Computed values

Task: estimate the r2SCAN meta-GGA result for a gold atom occupying a cobalt lattice site (site 1 of 5) in trigonal Fe3Co5 in P3m1, #156 (with 20% gold).
Answer: unit-cell edge length a 2.636 Å, unit-cell edge length c 16.42 Å, average distance from the dopant site to its 12 nearest neighbors 2.719 Å and ΔV_atom/V_atom 10.13 %

Q: What does r2SCAN meta-GGA give for monoclinic Ti5Nb in P2/m, #10?
A: The unit-cell edge length a is 4.076 Å, the lattice parameter b is 4.077 Å, the unit-cell edge length c is 6.621 Å, the volumetric mass density is 5.270 g/cc, the average nearest-neighbor distance is 2.868 Å and the average distance d_avg from Nb to the 12 nearest atoms is 2.933 Å.

Q: What does r2SCAN meta-GGA give for a strontium atom occupying a titanium lattice site in LiNbO3-type magnesium titanate (substitution level 1/8)?
A: The unit-cell edge length a is 5.127 Å, the unit-cell edge length c is 14.00 Å, the average distance from the dopant site to its 3 nearest neighbors is 2.299 Å and the ΔV_atom/V_atom is 4.696 %.

Task: estimate the r2SCAN meta-GGA result for a ruthenium atom occupying an indium lattice site in wolframite-type indium vanadate (substitution level 1/8).
Answer: unit-cell edge length a 4.716 Å, lattice parameter b 5.612 Å, unit-cell edge length c 4.930 Å, average distance from the dopant site to its 6 nearest neighbors 2.011 Å and ΔV_atom/V_atom -1.097 %

Task: estimate the HSE06 hybrid DFT result for a mercury atom occupying a thallium lattice site (site 1 of 4) in monoclinic Tl4SiS4 in Cc, #9 (substitution level 1/16).
Answer: unit-cell edge length a 12.96 Å, lattice parameter b 11.60 Å, unit-cell edge length c 7.807 Å, average distance from the dopant site to its 9 nearest neighbors 3.353 Å and ΔV_atom/V_atom -0.672 %

Task: estimate the r2SCAN+D3(BJ) result for a nitrogen atom occupying a sulfur lattice site (site 5 of 10) in triclinic Ta2NbMo2S10 in P1, #1 (substitution level 1/20).
Answer: unit-cell edge length a 3.270 Å, lattice parameter b 6.351 Å, unit-cell edge length c 14.15 Å, average distance from the dopant site to its 3 nearest neighbors 2.023 Å and ΔV_atom/V_atom -0.401 %

Q: What does r2SCAN meta-GGA give for Al4As3Sb in I-42m?
A: The unit-cell edge length a is 5.808 Å and the unit-cell edge length c is 11.58 Å.

Q: What does r2SCAN meta-GGA give for a rhenium atom occupying a molybdenum lattice site in tetragonal Nb7Mo in I4/mmm, #139 (substitution level 1/4)?
A: The unit-cell edge length a is 4.627 Å, the unit-cell edge length c is 13.14 Å, the average distance from the dopant site to its 8 nearest neighbors is 2.806 Å and the ΔV_atom/V_atom is -0.295 %.

Q: What does r2SCAN meta-GGA give for a cadmium atom occupying a lead lattice site (6-fold site) in minium (red lead) (substitution level 1/12)?
A: The unit-cell edge length a is 8.771 Å, the unit-cell edge length c is 6.714 Å, the average distance from the dopant site to its 6 nearest neighbors is 2.300 Å and the ΔV_atom/V_atom is -1.740 %.

Task: estimate the r2SCAN meta-GGA result for a gallium atom occupying a silicon lattice site (5-fold site) in tetragonal Ca2Pd4SnSi3 in P-4m2, #115 (substitution level 1/12).
Answer: unit-cell edge length a 4.233 Å, unit-cell edge length c 10.42 Å, average distance from the dopant site to its 5 nearest neighbors 2.535 Å and ΔV_atom/V_atom 0.547 %

Q: What does r2SCAN meta-GGA give for BaPdSiGe2 in I4mm?
A: The unit-cell edge length a is 4.543 Å and the unit-cell edge length c is 10.21 Å.

Q: What does r2SCAN meta-GGA give for tetragonal ordered InAs0.5Sb0.5 in P4/nmm, #129?
A: The unit-cell edge length a is 5.740 Å, the unit-cell edge length c is 6.528 Å, the volumetric mass density is 6.583 g/cc, the average nearest-neighbor distance is 2.799 Å and the shortest interatomic contact is 2.645 Å.

Task: estimate the r2SCAN meta-GGA result for La2Pd4AuSb3 in C222.
Answer: unit-cell edge length a 6.486 Å, lattice parameter b 6.538 Å and unit-cell edge length c 10.55 Å

Q: What does r2SCAN+D3(BJ) give for a chlorine atom occupying a sulfur lattice site (site 2 of 3) in orthorhombic Mo3ReS6Te2 in Pmm2, #25 (with 8.33% chlorine)?
A: The unit-cell edge length a is 3.217 Å, the lattice parameter b is 12.94 Å, the unit-cell edge length c is 5.703 Å, the average distance from the dopant site to its 3 nearest neighbors is 2.534 Å and the ΔV_atom/V_atom is 0.666 %.

Q: What does r2SCAN meta-GGA give for monoclinic Ag2CdSiS2Se2 in C2, #5?
A: The unit-cell edge length a is 13.06 Å, the lattice parameter b is 5.676 Å and the unit-cell edge length c is 5.686 Å.

Task: estimate the r2SCAN meta-GGA result for Mg substituting for Sc in ScHfSb in P4/nmm (1 in 8).
Answer: unit-cell edge length a 4.229 Å, unit-cell edge length c 7.688 Å, average distance from the dopant site to its 5 nearest neighbors 3.032 Å and ΔV_atom/V_atom 0.332 %

Q: What does r2SCAN meta-GGA give for a scandium atom occupying a zirconium lattice site in orthorhombic lead zirconate in Imma, #74 (substitution level 1/6)?
A: The unit-cell edge length a is 5.839 Å, the lattice parameter b is 8.180 Å, the unit-cell edge length c is 5.866 Å, the average distance from the dopant site to its 6 nearest neighbors is 2.114 Å and the ΔV_atom/V_atom is -1.004 %.

Q: What does r2SCAN meta-GGA give for Ge substituting for Cd in wurtzite CdS in P63mc (1 in 18)?
A: The unit-cell edge length a is 4.169 Å, the unit-cell edge length c is 6.787 Å, the average distance from the dopant site to its 4 nearest neighbors is 2.604 Å and the ΔV_atom/V_atom is 0.550 %.

Q: What does DFT (PBEsol) give for TiMnCoPt in F-43m?
A: The unit-cell edge length a is 6.010 Å.

Q: What does r2SCAN meta-GGA give for hexagonal La2PtPdP2 in P-6m2, #187?
A: The unit-cell edge length a is 4.246 Å and the unit-cell edge length c is 8.137 Å.

Task: estimate the r2SCAN+rVV10 result for trigonal Hf3Sn2S5Se5 in P3m1, #156.
Answer: unit-cell edge length a 3.711 Å and unit-cell edge length c 30.38 Å

Q: What does r2SCAN meta-GGA give for a phosphorus atom occupying a vanadium lattice site in hexagonal vanadium monoselenide in P63/mmc, #194 (substitution level 1/18) (remark: not the ground state)?
A: The unit-cell edge length a is 3.806 Å, the unit-cell edge length c is 6.197 Å, the average distance from the dopant site to its 8 nearest neighbors is 2.906 Å and the ΔV_atom/V_atom is 0.747 %.

Q: What does r2SCAN meta-GGA give for cubic Hf2RuRh in Fm-3m, #225?
A: The unit-cell edge length a is 6.483 Å.

Q: What does r2SCAN meta-GGA give for orthorhombic Ta2WCo5 in Pmmm, #47?
A: The unit-cell edge length a is 3.619 Å, the lattice parameter b is 3.655 Å, the unit-cell edge length c is 7.592 Å, the volumetric mass density is 13.90 g/cc, the average nearest-neighbor distance is 2.547 Å and the average distance d_avg from W to the 12 nearest atoms is 2.663 Å.